HSE06 predicts that CoPtIr₂Ge₂Si₆ (No. 6) (-2% biaxial strain in the (001) plane) has a mean atomic volume of 15.0 Å3/atom.
LAK predicts that SrMg₂Pt (No. 63) (remark: doubtful: it includes the strain energy of another functional's geometry) has a formation enthalpy of -0.67 eV atom⁻¹.
rVV10 predicts that C₉H₅F₃MoO₃ (No. 1) (at 4 GPa) (remark: doubtful) has a hole eff. mass (directional harmonic avg.) of 6.282 m₀.
LDA gives H₂CdF₄ (No. 12) (at 2.5 GPa) a CBM effective mass of 0.46 m₀.
rSCAN gives Sc₂Rh₄CdAl (No. 123) (remark: doubtful: it includes the strain energy of another functional's geometry) a formation enthalpy of -0.92 eV atom⁻¹.
PBEsol predicts that Ti₂TaNbNi₂Ga₁₀ (No. 139) has a single-crystal elastic constant C33 of 172.2 GPa, a single-crystal elastic constant C44 of 65.52 GPa, a νH of 0.299, an isotropic aggregate VP of 4.918 km s⁻¹, a transverse elastic wave velocity in the polycrystal of 2.634 km s⁻¹ and a Debye temperature ΘD from the average sound velocity of 355.4 K.
PBEsol gives Mn₃Sn (No. 223) (on the lattice of V3Sn) a near-EF spin polarization of 2.28 % and a highest spin magnetic moment among all atomic sites of 2.360 Bohr magnetons. In experiments on unstrained Mn3Sn (phase not stated), the ordered moment is 3 μB (for Mn, approximate, non-collinear 120 degree order).
DSH gives ordered In₀.₅Al₀.₅As (No. 156) a theoretical VBM–CBM gap of 1.43 eV.
r2SCAN0 predicts that Si₃C₄ (No. 12) has a theoretical VBM–CBM gap of 2.48 eV.
TM gives UFe2Si2 (I4/mmm) (+0.75% biaxial strain in the (001) plane) (remark: doubtful) an elastic strain energy of 0.198 meV/atom and an average of the two in-plane principal stresses (tension taken as positive) of 1.013 GPa.
r2SCAN+SOC predicts that YRuPO (P4/nmm) has an electronic density of states near the Fermi level (within about 0.2 eV) of 0.273 states/eV per atom.
PBEsol gives Ga₂AlAsN₂ (No. 20) a CBM effective mass of 0.11 m₀.
LDA predicts that Ru₂FeAl (No. 225) (-1.6% biaxial strain in the (110) plane) (remark: not the ground state) has an orbital moment m_orb of the most strongly magnetic element of 0.077 Bohr magnetons, an elastic strain energy of 10.43 meV/atom and an average of the two in-plane principal stresses (tension taken as positive) of -8.658 GPa.
r2SCAN gives Ag₂AlInO₄ (No. 10) a CBM effective mass of 0.39 m₀.
r2SCAN-L gives Bi₂O₂Te (bismuth oxytelluride) (No. 139) (+4.5% shear strain between [100] and [001]) (remark: doubtful: the gap is so narrow that the bands may be crossed or inverted) a theoretical VBM–CBM gap of 0.13 eV.
HSE06 gives AuLi2 (Immm) (remark: doubtful: it includes the strain energy of another functional's geometry) a formation enthalpy of -0.44 eV atom⁻¹.
PBEsol gives Ti4Mo3 (C2/m) (-1.5% biaxial strain in the (100) plane) a mean atomic volume of 15.4 Å3/atom.
PET-OMat-S (machine-learned potential) predicts that V₄W (No. 87) has an incompressibility of 188 GPa.
r2SCAN gives wolframite indium tantalate (No. 13) a transverse elastic wave velocity in the polycrystal of 3.051 km s⁻¹ and a Debye temperature ΘD from the average sound velocity of 442.6 K.
LDA predicts that HfV2SiC4 (P3m1) has an electronic density of states near the Fermi level (within about 0.2 eV) of 0.677 states/eV per atom.
PBEsol gives Ba₅Bi₂O₂ (No. 123) (remark: doubtful: the gap is so narrow that the bands may be inverted) a hole eff. mass (directional harmonic avg.) of 0.147 m₀.
PBEsol+D3 gives Hg2GeSiAs4 (P1) an electronic density of states near the Fermi level (within about 0.4 eV) of 0.235 states/eV per atom.
PBEsol predicts that Ta₂FeIr₃ (No. 65) has a theoretical VBM–CBM gap of 0.00 eV.
PET-OMat-S (machine-learned potential) predicts that MnRhPdGa (No. 216) (remark: doubtful: the cell is unstable against strain in DFT) has a single-crystal elastic constant C11 of 152.0 GPa, a single-crystal elastic constant C12 of 155.8 GPa and a single-crystal elastic constant C44 of 90.25 GPa.
PBEsol gives La5Ga4 (C2/m) (on the lattice of La5Si4) an electronic density of states near the Fermi level (within about 0.2 eV) of 0.911 states/eV per atom.
MS-B86bl predicts that Ti₃MoAl₂ (No. 164) (+0.75% uniaxial strain along [0001]) has a mean atomic volume of 16.2 Å3/atom.
MVS gives alpha-quartz silica (No. 154) (+4.5% shear strain between [0001] and [11-20]) a hole eff. mass (directional harmonic avg.) of 2.574 m₀.
HSE06 predicts that cubic KTO (-0.5% biaxial strain in the (110) plane) has a theoretical VBM–CBM gap of 3.51 eV. Measurements on unstrained KTaO3 (perovskite, Pm-3m) find a band gap of 3.6 eV.
r2SCAN gives Ba3Sc2Bi4 (C2/m) (+1.5% biaxial strain in the (100) plane) an a of 15.73 Å, a b-axis lattice constant of 5.027 Å, a unit cell dimension c of 10.97 Å, a density of 6.104 g/cm3, an average distance from each atom to its closest neighbor of 3.082 Å and a minimum distance from Sc to its nearest neighbors of 2.815 Å.
PBEsol gives MnAlGe (I4mm) a theoretical minimum direct band gap of 0.551 eV.
HSE06+D3 gives C₆H₁₈Cl₄P₂Si (No. 14) (at 2 GPa) a theoretical VBM–CBM gap of 5.68 eV.
PET-OMat-S (machine-learned potential) gives HfFe₂Pd₉ (No. 123) (+2% biaxial strain in the (110) plane) a mean atomic volume of 15.6 Å3/atom.